Computed values

| Compound | Symmetry | Case | Functional | Remark | Result |
|---|---|---|---|---|---|
| (111) face of silicon whose topmost atoms each carry a single fluorine atom | - | surface F atom (bonded to Zr of the adsorbate; 0.1 Å above the adsorbate-free surface's top heavy atom) beside reacted ZrCl4 (split into Cl3FZr (with F from the slab, on F) and Cl (on Si)), coverage 0.87 per nm² | r2SCAN+rVV10 | an idealized termination; other products may be lower | substrate–adsorbate bond distance d(F–Zr) 1.95 Å |
| atomic Br adsorbed on Al-terminated Al3Ta(110) precovered with 9.3 C per nm² | - | 1.4 nm² cell | RPBE//rev-vdW-DF2 | the same calculation in rev-vdW-DF2 missed its lab check on clean surfaces; the surface itself rearranges; the layer has a lower arrangement that the search missed; the search may have missed a lower arrangement of the layer; may include a further rebuilding of the surface | ΔE_ads (negative for stable adsorption) -3.81 eV |
| alpha-Ti | P63/mmc | interstitial He, in the lowest form on its migration path | r²SCAN | a rival form or path lies close; the same calculation in PBEsol missed its lab check | minimum principal component of the elastic dipole tensor (positive = expansive) 4.4 eV; P_2, elastic dipole tensor eigenvalue with P_1 ≤ P_2 ≤ P_3 (positive for expansion) 4.4 eV; largest principal value of the elastic dipole tensor (positive for lattice expansion) 6.3 eV |
| initially clean Ru(0001) with 5.3 O atoms added per nm² | - | recoil ejection of Ru from the surface, kick along the outward normal to the Ru atom, which has 9 Ru-Ru and 2 Ru-O bonds to the surface and lies 1.21 Å below the highest atom, 0.76 nm² cell at 0 K, one trajectory after a recoil of 11.19 eV | r2SCAN molecular dynamics | - | displacement of Ru along the outward surface normal after 13.1 fs 0.58 Å; displacement of Ru along the outward surface normal after 24.27 fs 1.03 Å; displacement of Ru along the outward surface normal after 38.78 fs 1.56 Å; displacement of Ru along the outward surface normal after 51.82 fs 2.01 Å; displacement of Ru along the outward surface normal after 69.2 fs 2.54 Å; displacement of Ru along the outward surface normal after 87.2 fs 3.01 Å |
| m-O2Zr | - | Tc-on-Zr substitution (Tc_Zr), net spin 2 μB at charge -3 and 1 μB at charge -4, in a metastable form at charge -4 | r²SCAN | one charge is never the lowest (negative U); the spin is unsure; one charge would lose its carrier to a band; the host also self-traps holes; such energies were too low in their lab check | vertical emission energy for radiative hole capture at charge state -4 3.20 eV |
| baddeleyite-type HfO2 | - | Sn–N complex (Sn_Hf–N_i), charge +2, spin 1/2, about C1 symmetry, nucleus: N with 2 O at 1.34 to 1.37 Å and 4 Hf at 2.38 to 2.94 Å, part of the defect and with the most spin | HSE06 | - | ¹⁴N isotropic hyperfine coupling constant 44.4 MHz; nitrogen-14 anisotropic hyperfine parameter (A∥ − a)/2 42.3 MHz; ¹⁴N nuclear quadrupole coupling constant 5.16 MHz; asymmetry parameter η 0.40; ∫(ρ↑ − ρ↓) dV over the atom's Voronoi cell 0.669 electrons; l = 0 projected spin population in the atom's PAW sphere 0.024 electrons |
| AsGa | - | As–Ga complex (As_Ga–Ga_As), charge 0, atom: As with 4 Ga at 2.44 to 2.49 Å, 3.9 Å from the defect | HSE06 ΔSCF on r2SCAN geometries | such values missed their lab check; one k-point can split like atoms by about 0.3 eV | As 3d core-level binding energy shift from the defect-free crystal -0.18 eV |
| ordered Hf0.5Zr0.5O2 | Pc | F–Y complex (F_O–Y_Zr), polar orthorhombic phase, Hf and Zr in alternate (001) planes, charge -1, spin 1/2, on the O site with 1 Hf and 2 Zr at a mean 2.11 Å, about C1 symmetry, nucleus: Zr with 6 O at 2.11 to 2.40 Å and 1 F at 2.19 Å, with the most spin | HSE06 | hardly checked against measurements for such a metal; this charge is never the stable one; much of the isotropic part may be the PAW potential's error; the isotropic part is numerically unsure by about 3 MHz; the orbital term is left out, and may be large; the isotropic part lacks core polarization | smallest-magnitude principal value of the ⁹¹Zr hyperfine tensor 63.2 MHz; A(⁹¹Zr) principal value (middle in magnitude) 92.0 MHz; largest-magnitude principal value of the ⁹¹Zr hyperfine tensor 115 MHz |
| a-SiO2 (4.1 OH/nm²) | - | band of the bend of CH bonded to two C and Hf (mixed with the C-C stretch of CH bonded to two C and Hf; the 3rd highest in wavenumber of 6 such; 2 modes per cell) at the reacting site after the step O-H* + (O)2Hf(C5H5)(NMe2)* → (O)3Hf(C5H5)* + HNMe2 (earlier: HfCp(NMe2)3 binds at O-H and loses NMe2 as HNMe2, then the grafted group loses NMe2 as HNMe2 to another O-H), 1.5 nm² cell | r2SCAN+rVV10 | not checked against measurements; one small patch, and a learned potential made the glass; the product may have lower forms | infrared intensity I_⊥ (per cell, field perpendicular to the surface plane) 1.2 km/mol |
| Ge(100)-(2×1) with every dimer capped by one OH and one H, the OH groups aligned on one side of the row | - | surface O atom (bonded to Ge, and to Ga of the adsorbate; level with the adsorbate-free surface's top heavy atom) beside the adsorbed product of the step O-H* + GaMe3 → O-GaMe2* + CH4, coverage 0.78 per nm² | r2SCAN ΔSCF on r2SCAN+rVV10 geometries | its lab check passed, but had no case like this; the product may have lower forms | O 1s core ionization energy (relative to the vacuum level of the surface with no adsorbate, calibrated using one experimental peak) 534.25 eV |
| amorphous oxide of In and Ga in the atomic ratio 1:2 | - | O atom (bonded to 1 In and 2 Ga; 3.40 Å from the defect) at an O vacancy (charge +2; the missing O was bonded to 1 In and 2 Ga; nearest metals Ga at 2.0 Å, Ga at 2.1 Å, In at 2.2 Å, Ga at 3.3 Å and Ga at 3.5 Å) | r²SCAN | not checked against measurements; a learned potential made the glass; without the cell's charged background, about 0.2 eV higher per unit of positive charge; with the core hole its sign may differ | initial-state chemical shift of the O 1s binding energy from its mean in the defect-free film 0.24 eV; initial-state oxygen 1s core-electron binding energy minus that of the same atom without the defect 0.70 eV |
| the reaction CH2NH2* → CH2* + NH2* on Sc/Si-terminated ScSi(010) (axes c < a < b) | - | - | harmonic transition-state theory on RPBE//rev-vdW-DF2 | - | log10 k_fwd (s⁻¹) at 200 °C 2.2; log10 k_fwd (s⁻¹) at 300 °C 4.2; log10 k_fwd (s⁻¹) at 400 °C 5.7; log10 of the reverse reaction rate per site in s⁻¹ at unit coverages and 300 °C -1.0 |